Calculated properties

Ge4Se3S [Pmn2_1], (110) slab, top layer GeS, then GeSe by r2SCAN meta-GGA → outer atoms move out from slab middle (S) -0.15 Å, outer atoms move out from slab middle (Ge) -0.04 Å